{"formula": "amorphous Ga2O3", "case": "O atom (bonded to 3 Ga; 2.68 Å from the defect) at interstitial H (charge -1; as a hydroxyl; nearest metals Ga at 2.4 Å, Ga at 2.4 Å, Ga at 2.6 Å, Ga at 2.6 Å and Ga at 2.6 Å)", "xc": "HSE06 on r2SCAN geometries", "remark": "such values missed their lab check; a learned potential made the glass; metals trap two of the electrons; includes a lasting rearrangement of the glass", "quadrupole coupling C_Q of ¹⁷O [MHz]": 5.23}
{"formula": "amorphous phase of In-Ga-Zn-O with 5:1:6 cation stoichiometry", "case": "O atom (bonded to 3 In and 1 Ga at 1.89 to 2.26 Å), pristine structure from quench run 7", "xc": "HSE06 on r2SCAN geometries", "remark": "such values missed their lab check; a learned potential made the glass", "quadrupole coupling C_Q of ¹⁷O [MHz]": -1.91}
{"formula": "amorphous phase of In-Ga-Zn-O with 4:2:3 cation stoichiometry", "case": "O atom (bonded to 1 In, 1 Ga and 1 Zn; 3.11 Å from the defect) at an O vacancy holding one H (charge -1; as H on metal; the missing O was bonded to 1 In, 1 Ga and 1 Zn; nearest metals Ga at 1.8 Å, Zn at 2.5 Å, In at 2.6 Å, Zn at 3.0 Å and In at 3.5 Å)", "xc": "LAK on r2SCAN geometries", "remark": "such values missed their lab check; a learned potential made the glass; it may ionize in a larger cell; metals trap two of the electrons, and in HSE06 such forms are almost never as stable as charge +1", "quadrupole coupling C_Q of ¹⁷O [MHz]": 4.07}
{"formula": "amorphous In-Ga oxide (In:Ga = 1:5)", "case": "O atom (bonded to 3 Ga; 2.90 Å from the defect) at an O vacancy holding one H (charge +1; as H on metal; the missing O was bonded to 1 In and 2 Ga; nearest metals Ga at 1.6 Å, Ga at 2.0 Å, In at 2.5 Å, Ga at 3.3 Å and Ga at 3.6 Å)", "xc": "LAK on r2SCAN geometries", "remark": "such values missed their lab check; a learned potential made the glass", "quadrupole coupling C_Q of ¹⁷O [MHz]": 5.46}